crystal, symmetry, system, functional, electron affinity χ [eV]
diindium pentatelluride(20-1) surface, "C2/m, monoclinic", "top layer Te, then Te and In, from the bulk band edges", r²SCAN+rVV10, 4.25